One impact of a neutral 50 eV Ar atom on (100) face of Si0.5Ge0.5 with a dimer reconstruction of 2×1 periodicity and one chemisorbed chlorine per dimer atom (incident at 75° from the normal, on a line that passes 1.85 Å from Cl 1.9 Å above the top and 1.08 Å from Cl 2.0 Å above the top, slab at 0 K, at the moment of the greatest force on the projectile) was studied in r²SCAN (remark: not checked against measurements; one trajectory, not a mean), where its potential energy referenced to the undisturbed surface and a distant projectile equals 7.02 eV.

One impact of a neutral 25 eV H atom on a-SiO2 surface with 4.1 Si-CH3 moieties per nm² (incident along the normal, on a line that passes 0.98 Å from H 1.2 Å above the top and 1.54 Å from H 1.4 Å above the top, slab at 0 K, at the moment of the greatest force on the projectile) was studied in r2SCAN+rVV10 on r2SCAN geometries (remark: not checked against measurements; one trajectory, not a mean; a learned potential made the glass), where its potential energy referenced to the undisturbed surface and a distant projectile equals 10.64 eV.